DFT results

r2SCAN+rVV10 run on wurtzite GaN with 8.33% Mg and 8.33% Sn on the cation sublattice, fully relaxed Ga40Mg4Sn4N48 supercell, one special quasi-random structure finished: mean Bader charge of Ga = 1.66 e, mean Bader charge of Mg = 1.70 e, mean Bader charge of Sn = 2.04 e, mean Bader charge of N = -1.69 e
r2SCAN+rVV10 run on one Pd atom on freestanding single-layer h-BN with an isolated B monovacancy, at the highest point of the minimum-energy path through the sheet finished: distance from the sheet's mid-plane = 0.00 Å, Bader charge of Pd = 0.79 e, Hirshfeld moment of Pd = 0.38 μB, net spin moment = 1 μB, shortest Pd-N distance = 1.85 Å, shortest Pd-B distance = 2.40 Å
RPBE + defect scattering theory run on Rh (Fm-3m), point defect W_Rh finished: residual resistivity in the dilute limit = 2.19 μΩ cm per at.%
RPBE-D3//r2SCAN+rVV10 run on acetylacetone (enol) adsorbed on bare GaN(10-10), coverage 1.01 per nm², intact (remark: not checked against measurements; at best metastable, as a reacted form is lower in r2SCAN+rVV10) finished: adsorption energy (negative if bound) = -1.97 eV
ωB97M-V//ωB97X-D3(BJ) run on gas-phase dissociative ionization e⁻ + GaMe3(NH3) → GaMe3⁺ + NH3 + 2 e⁻ (remark: not checked against measurements) finished: thermochemical threshold energy at 0 K = 9.23 eV
CCSD(T)//PBE0-D3(BJ) run on gas-phase reaction ZnH(NiPr2) → ZnH(NHiPr) + propene (remark: not checked against measurements) finished: activation enthalpy at 298 K (one step) = 261.0 kJ/mol
rev-vdW-DF2 run on SiF3I* on NiSi(010) (Ni/Si termination, cell with b < a < c) (remark: this method missed its lab check) finished: adsorption energy (negative if bound) = -0.40 eV, formation energy (against HF(g), SiH4(g), HI(g) and H2(g)) = -4.83 eV
r2SCAN with spin–orbit coupling + Boltzmann transport with a constant relaxation time run on Au2CaSi2 (I4/mmm), cell and coordinates from the r²SCAN meta-GGA (remark: the same calculation in r2SCAN missed its lab check on Hall coefficients for a constant mean free path) finished: ordinary weak-field Hall coefficient at 295 K (negative if electron-like) (field along a) = 0.162 ×10⁻¹⁰ m³/C, ordinary weak-field Hall coefficient at 295 K (negative if electron-like) (field along c) = -0.244 ×10⁻¹⁰ m³/C, ordinary weak-field Hall coefficient at 295 K (negative if electron-like) (averaged over directions) = 0.026 ×10⁻¹⁰ m³/C
transition-state theory on r2SCAN+rVV10 run on amorphous Al2O3 with 7.2 OH per nm², reaction O-H* + MoO2Cl2 → O-MoO2Cl* + HCl at a full inhibitor layer of chlorotrimethylsilane (bound by SiMe3Cl + H* → SiC3H9* + HCl; 2.7 per nm²), less one molecule per cell,, 1.11 nm² cell, gas at 10 Pa (remark: not checked against measurements; one patch of a glass that a learned potential made; the slab has a lower form; with estimated vibrations) finished: log10 of the rate constant of desorption of the gaseous product in s⁻¹ (400 °C) = 13.0, log10 of the reaction probability per collision (400 °C) = -4.1
HSE06 ΔSCF on r2SCAN+rVV10 geometries run on hydroxylated α-cristobalite SiO2(101) (single silanols, 4.9 OH/nm²), Hf atom (in a molecule with no bond to the surface; bonded to 3 N and 5 C) of intact adsorbed HfCp(NMe2)3, coverage = 0.61/nm2 (remark: not checked against measurements; less sure for a transition metal in a compound) finished: core-level Hf 4f7/2 binding-energy shift (relative to Hf bonded to 3 N and 5 C in gaseous HfCp(NMe2)3) = 0.76 eV
r2SCAN+rVV10 run on polar orthorhombic (Pca21) ZrO2 with Nd on 12.5% of the cation sites and compensating vacancies on 3.12% of the O sites, fully relaxed Zr28Nd4O62 supercell, one special quasi-random structure (remark: the polar phase is strongly distorted) finished: volume per cation site = 34.91 Å³, mean polar displacement of the anions from their fluorite sites = 0.173 Å
HSE06-D3//r2SCAN+rVV10 run on H2S on fluorinated r-TiO2(110) with terminal and bridging F densities of 5.2 and 5.2 nm⁻², intact molecule, surface coverage 0.87 nm^-2 (remark: not checked against measurements; the gap nearly closes, so it's sensitive to the cell and method; depends on the slab's thickness; the surface is metastable, as it has a lower form) finished: adsorption energy (negative if bound) = -0.27 eV
r2SCAN+rVV10 run on single W adatom on a free-standing pristine hexagonal SiO2 bilayer, at the highest point of the minimum-energy path through the sheet (remark: the top is a crossing of two electronic states) finished: distance from the sheet's mid-plane = 1.87 Å, Bader charge of W = 0.23 e, Hirshfeld moment of W = 3.35 μB, net spin moment = 4 μB, shortest W-O distance = 2.47 Å, shortest W-Si distance = 3.05 Å
LAK on r2SCAN geometries run on a-InGaZnO (In:Ga:Zn = 4:1:1), metal with the most spin at an O vacancy (charge +1) (remark: not checked against measurements; a learned potential made the glass; the isotropic part lacks core polarization; such forms are almost never the stable ones; most sites may ionize in a larger cell) finished: isotropic ¹¹⁵In hyperfine coupling (mean over 9 sites where that is In) = 2669 MHz, isotropic ¹¹⁵In hyperfine coupling (lowest of 9 sites where that is In) = 1304 MHz, isotropic ¹¹⁵In hyperfine coupling (highest of 9 sites where that is In) = 6452 MHz, scatter (1σ) of the isotropic ¹¹⁵In hyperfine coupling (over 9 sites where that is In) = 1619 MHz, isotropic ¹¹⁵In hyperfine coupling (mean over the 4 sites where it's bonded to 4 O) = 2692 MHz, isotropic ¹¹⁵In hyperfine coupling (mean over the 4 sites where it's bonded to 5 O) = 1699 MHz
r2SCAN on HSE06 geometries run on bixbyite In2O3 (Ia-3), point defect v_In, charge 0, spin 1/2, on the In site with 6 O at a mean 2.19 Å, about C2 symmetry, nucleus: In with 6 O at 2.13 to 2.47 Å, 2.47 Å from the atom with the most spin, mean of 2 alike (remark: the isotropic part lacks core polarization) finished: isotropic ¹¹⁵In hyperfine coupling a = -37.7 MHz, axial ¹¹⁵In hyperfine coupling b (A∥ = a + 2b) = 0.49 MHz
r²SCAN run on hydrogen-occupied oxygen vacancy (one H) in amorphous InGaZnO4, charge -1, H coordinated by Ga at 1.66 Å and Zn at 1.77 Å, nearest-neighbour O of H at 2.43 Å (remark: a learned potential made the glass; this method's wavenumbers just missed their lab check) finished: highest harmonic wavenumber of H = 1640 cm-1, Bader charge of H = -0.51 e